DFT results

Na2N2C2SO (Pm); rVV10; volume: 16.8 Å3/atom